{"compound": "LaLu3Cr4C2Si4", "space_group": "Amm2", "method": "r2SCAN", "mean distance from Lu to its nearest neighbour [Å]": 2.338}